DFT results

formula; case; theory; remark; ionisation energy (mean of both faces) [eV]; electron affinity (mean of both faces) [eV]; computed band gap (counting any surface states) [eV]
a free-standing (001) film of 6 cation layers cut from monoclinic (P21/c) HfO2; with 2 × (O replaced by 2 F) on each face per 26 Å² cell; r2SCAN+rVV10; "not checked against measurements; the k-mesh can miss a band edge"; 9.59; 4.90; 4.69